[Boltzmann equation in r²SCAN] Cs4TiSiAs4 (#23), temperature: 300: mean κ_lat at T = 300 K obtained by solving the phonon Boltzmann equation with r2SCAN force constants = 0.64 W/(m K), lattice contribution to the thermal conductivity along the least conducting axis at 300 K, calculated by solving the BTE with the r²SCAN functional = 0.25 W/(m K), max/min LTC anisotropy at 300 K (DFT-r2SCAN + BTE) = 5.20, ⟨Γ/ω⟩ (phonon BTE, r2SCAN, 300 K) = 4.65 %, ratio of coherence conductivity κ_c to total lattice thermal conductivity κ_L at 300 K (BTE with the r2SCAN functional) = 15.43 %
[DFT-r2SCAN] Al4SiO8 (#115): bulk modulus K = 217 GPa [lab value: Al4SiO8 (mullite, Pbam): bulk modulus 167.5 GPa (single crystal, 298 K, derived from single-crystal elastic constants, resonant ultrasound spectroscopy)]
[HSE06+D3] ordered Sn0.5Si0.5F3 (#166): computed band-gap energy = 6.46 eV
[DFT-r2SCAN] Be3Si2O7 (#4): E_f = -2.93 eV/atom
[r²SCAN, with independent particles] Ta2Os3IrZn2 (#123): extinction coefficient κ of the film at a wavelength of 365 nm = 3.15, film n at 365 nm = 3.66
[DFT-r2SCAN] CaRe4Si2 (#65): volume = 16.9 Å3/atom
[DFT-HSE06] PtGa2V2Te7 (#194): computed band-gap energy = 0.74 eV
[DFT-r2SCAN] ScIrAl (#63): bulk modulus K = 145 GPa
[HSEsol] Li2CaSnGeTe3Se (#160): computed band-gap energy = 1.22 eV
[rev-vdW-DF2] Ca4BiO4 (#139): magnetic moment = 0.00 μB/atom
[DFT-r2SCAN] Ni12Cu8Al3B6 (Fm-3m): volume = 10.0 Å3/atom
[DFT-r2SCAN] Ba3Ru2O10 (#143): volume = 18.3 Å3/atom
[DFT-r2SCAN] Hf3Co (#63): rms Fermi velocity = 1.89 10⁵ m/s, a-axis plasma energy ħω_p = 2.50 eV, plasma energy along the b direction = 1.57 eV, ω_p,c = 2.30 eV
[DFT-HSE06] K3Cu3SeS2 (#63): computed band-gap energy = 1.63 eV
[DFT-r2SCAN] SrGa2As2 (P63/mmc), (20-21) surface (remark: may be polar): specific surface energy = 0.78 J/m^2
[r²SCAN+rVV10] Cs2TlAs7 (#19), temperature: 300: r2SCAN-BTE phonon thermal conductivity at 300 K, maximised over all directions = 0.22 W/(m K), mean κ_lat at 300 K with no phonon–isotope scattering (r2SCAN phonon BTE) = 0.20 W/(m K), four-phonon scattering fraction for heat-carrying modes at 300 K from the Boltzmann transport equation with r2SCAN = 14.8 %, thermal-conductivity-weighted median phonon mean free path at 300 K from r2SCAN BTE calculations = 8.1 nm, r2SCAN phonon thermal conductivity in the a direction at 300 K from Boltzmann transport theory = 0.22 W/(m K), lattice contribution to the thermal conductivity along b at 300 K (Boltzmann transport, r2SCAN meta-GGA) = 0.20 W/(m K)
[Boltzmann equation in PET-MAD, on a structure that the potential relaxed and DFT didn't] MgBeTe2 (#115), temperature: 300: coherence fraction κ_C/κ_L at 300 K (MLIP, BTE) = 0.18 %, proportion of heat-carrying phonon scattering due to 4-phonon interactions at 300 K (Peierls-Boltzmann equation, machine-learning force field) = 13.8 %, thermal-conductivity-weighted median phonon mean free path at 300 K from the BTE with a machine-learning interatomic potential = 95.6 nm, lattice contribution to the a-axis thermal conductivity at 300 K (MLFF + BTE) = 23.88 W/(m K), MLIP-BTE κ_l ∥ b at 300 K = 23.88 W/(m K), κ_L,c(300 K) from MLIP + phonon BTE = 18.50 W/(m K)
[DFT-r2SCAN] LiMg5B10C2 (#38): E_f = -0.19 eV/atom
[DFT-HSE06] PbSn3O8 (#3), carriers: both: m_e* (HSE06, lightest direction) = 0.19 m₀, largest principal electron effective mass (HSE06) = 0.21 m₀, assured electron DOS mass m_de calculated with the HSE06 hybrid functional = 0.20 m₀, n-type Fermi surface complexity factor N_v*K* from HSE06 = 1, assured electron Fermi-surface complexity factor N_v*K* at the HSE06 level = 1, minimum direct CB1–CB2 splitting near the CBM (HSE06, up to 5 eV) = 4.38 eV
[DFT-r2SCAN] Dy2IrAu (#225), (111) facet: specific surface energy = 1.20 J/m^2
[DFT-HSE06] MgCN2 (#166): computed band-gap energy = 5.08 eV
[DFT-PBEsol] ScTi2Os3 (#123), (001) facet: workfunction = 2.58 eV
[DFT-r2SCAN] Ni5SbTe2 (#139): electrical resistivity at 300 K = 29.1 μΩ cm
[r²SCAN+rVV10] ordered Cd0.5Zn0.5Br2 (#110): bulk modulus K = 14 GPa